| compound | space group | method | bulk modulus [GPa] |
|---|---|---|---|
| BaLa2V2O7 | I4/mmm, No. 139 | r²SCAN | 165 |